At the r²SCAN-L level, CaCu<sub>2</sub>In [Fm-3m] shows an average volume per atom of 18.5 Å³ per atom.

According to PET-OMat-S (machine-learned potential), Ac<sub>2</sub>SeSBr<sub>2</sub> [P-4m2] (+0.5% biaxial strain in the (001) plane) has an average volume per atom of 33.8 Å³ per atom.

According to LDA, In4PSb3 [R3m] (-1.5% biaxial strain in the (0001) plane) has an average volume per atom of 30.8 Å³ per atom.

According to r²SCAN+D3(BJ), YCd<sub>2</sub>AsO<sub>6</sub> [R3] has an average volume per atom of 12.0 Å³ per atom.

At the SCAN level, ZrAuZnSn [Pmmm] shows an average volume per atom of 18.6 Å³ per atom.

According to r²SCAN, Cd<sub>3</sub>ZnSTe<sub>3</sub> [P3m1] has an average volume per atom of 31.0 Å³ per atom.

At the LDA level, PtZr<sub>2</sub>S<sub>3</sub>Se<sub>3</sub> [P3m1] shows an average volume per atom of 21.1 Å³ per atom.

According to r²SCAN, HfTaGaC [P-3m1] (-1% biaxial strain in the (11-20) plane) has an average volume per atom of 14.9 Å³ per atom.

According to PET-OMat-S (machine-learned potential), AlGa<sub>3</sub>Sb<sub>3</sub>P [R3m] has an average volume per atom of 27.6 Å³ per atom.

According to TM, Ag<sub>2</sub>CdPbTe<sub>4</sub> [I-42m] has an average volume per atom of 33.9 Å³ per atom.

At the HISS level, PtAu3 [C2/m] shows an average volume per atom of 16.8 Å³ per atom.

At the PET-MAD-S 1.6 (machine-learned potential) level, Ag2PbZrS2Se2 [C2] shows an average volume per atom of 26.0 Å³ per atom.

At the vdW-DF3-opt1 level, Sr<sub>4</sub>Zn [I4/m] shows an average volume per atom of 40.9 Å³ per atom.

At the vdW-DF-cx level, SnBi2Se2Te2 [R3m] shows an average volume per atom of 31.5 Å³ per atom.

At the MACE-MPA-0 (machine-learned potential) level, ordered Sn<sub>0.5</sub>Ge<sub>0.5</sub>Se<sub>2</sub> [C2] shows an average volume per atom of 30.9 Å³ per atom.

According to PBEsol, Zn<sub>4</sub>SeSPo<sub>2</sub> [I-4] (+2% uniaxial strain along [110]) has an average volume per atom of 25.5 Å³ per atom.